Computed values

| compound | space group | system | functional | remark | result |
|---|---|---|---|---|---|
| LaRh₂Ge₂ | I4/mmm, no. 139 | dilute Mn dopant | r2SCAN meta-GGA | it replaces Rh; with a chemical potential of -1.11 eV for the replaced atom | solution enthalpy referenced to the pure solute element -0.14 eV |
| CuInₓB₁₋ₓSe₂ (x = 0.625) | I4̄2d, no. 122 | randomly substituted solid solution | r2SCAN meta-GGA | - | mean nearest-neighbour In–Se distance 2.60 Å; mean nearest-neighbour B–Se distance 2.13 Å |
| orthorhombic dicobalt silicide | - | dilute Sb dopant | r2SCAN meta-GGA | it replaces Si | dissolution energy at saturation 1.59 eV; solute-induced volume change 9.4 Å³ per solute atom |
| Ba2Si | Pnma | self-trapped hole | r2SCAN meta-GGA | no self-trapped carrier was found | self-trapping energy 0.00 eV |
| Ti2N2S | P63/mmc | (0001) surface, ending in half a plane of S over Ti | r2SCAN meta-GGA | - | surface formation energy 0.77 J m⁻² |
| ScNiSi | Pnma | (101) surface, ending in Sc2Si over Ni | r2SCAN meta-GGA | - | work function 3.34 eV |
| I-copper tungsten sulfide | - | Cl_{S} | r²SCAN+rVV10 with HSE06 band edges | - | (+1/0) donor level above the valence band 1.34 eV; (+1/0) donor level below the conduction band 0.99 eV; (0/−1) acceptor level above the valence band 2.30 eV; (0/−1) acceptor level below the conduction band 0.03 eV |
| Cu₂Ga₂SeS₃ | C2, no. 5 | Ga_{Cu}, defect formation energy minimized over growth conditions | r²SCAN with HSE06 band edges | further charges may be stable | defect formation energy at mid-gap 1.54 eV |